When zirconium mononitride (P63/mmc, no. 194) is calculated with DFT-PBE, the DOS near EF (about ±0.2 eV) is 0.367 states/eV per atom.